Calculated properties

Within PBEsol, Al replacing Ni at the Σ9 (221) symmetric tilt boundary about [1-10] in CsCl-type NiAl (one antisite atom per 0.74 nm²) (remark: not checked against measurements) is found to have a segregation energy from a substitutional site in bulk NiAl (negative if bound) (most stable site) of -1.19 eV.